First-principles data

Hf3ZrC2Sn2 [P3m1], (11-20) surface, 6.6 Å film / DFT-r2SCAN / nearest-neighbor distance averaged over all atoms: 2.371 Å / slab thickness d between the centres of the outermost atoms: 5.069 Å / smallest interatomic separation: 2.130 Å
Ag3AsO4 (silver arsenate) [P-43n, #218], silver-site mercury, substituted fraction x = 1/12 / r²SCAN+rVV10 / D(E) averaged from about 0.4 eV below to about 0.4 eV above EF: 0.063 states/eV per atom
LiCd2InTe4 [I-42m, #121] / DFT (LDA) / calculated largest gap near EF: 0.913 eV / calculated energy gap between occupied and unoccupied states: 0.913 eV
SrAu4CuGa2 [R-3m, #166], (10-10) surface plane, film thickness 5.1 Å / DFT-HSE06 (remark: doubtful) / D(E) averaged from about 0.2 eV below to about 0.2 eV above EF: 0.352 states/eV per atom
β-RbCrCl3 / DFT-r2SCAN (remark: not the ground state) / formation energy: -1.77 eV atom⁻¹
LiAgCl2 [I-42d, #122], neutral chlorine vacancy defect, 32-site supercell, all Δμ = 0 relative to the elemental phases / DFT-HSE06 (remark: doubtful: it includes the strain energy of another functional's geometry) / E_form: 3.44 eV
In2GaTeSe2, neutral indium vacancy defect (site 1 of 4) in a sheet, calculated in a cell of 36 atoms / DFT-HSE06 (remark: doubtful) / conduction band minimum below the vacuum level: 5.29 eV
Zr2N2ClI [Pmm2, #25] / DFT (LDA) / calculated energy band gap: 1.18 eV
Pt2Ni2Cu5Al [C2], (100) surface, 6.3 Å film / EAM (force field) / surface energy: 1.89 J/m²
Nb5Ru [C2/m, #12], niobium-site tantalum (site 1 of 3), substituted fraction x = 1/20 / PET-OMat-S (machine-learned potential) / energy of substitution: -0.15 eV
MnNiCl6 [P-31m, #162], neutral interstitial chlorine, calculated in a cell of 24 atoms / LC-ωPBE / calculated largest gap near EF: 6.869 eV / calculated energy gap between occupied and unoccupied states: 6.869 eV / M_tot per cell: 16 Bohr magnetons / largest local spin magnetic moment μ_spin: 3.735 Bohr magnetons
HfZr2NbN4 [P4/mmm, #123], (110) surface plane, film thickness 11.2 Å / DFT-HSE06 / calculated energy band gap: 0.00 eV
V3GaO8 [Cm, #8], vanadium-site titanium (site 1 of 3), 11.1% Ti doping / DFT-HSE06 / M_tot per cell: 5 Bohr magnetons / largest local spin magnetic moment μ_spin: 1.043 Bohr magnetons
InGa3Al2N4P2 [C2] / DFT-HSE06 (remark: doubtful: it includes the strain energy of another functional's geometry) / excess enthalpy over a mechanical mixture of Imm2 Ga2AlN2P and Imm2 In2AlN2P: 10.13 meV per atom
Sr5Ge2Sb [Fmmm, #69], neutral antimony vacancy defect, calculated in a cell of 32 atoms / vdW-DF2 / D(E) averaged from about 0.4 eV below to about 0.4 eV above EF: 0.382 states/eV per atom
Ce2Pd2Cd, (100) film, about 12 Å thick, with La for the outermost Ce / BEEF-vdW / magnetization M: 0.21 μ_B/atom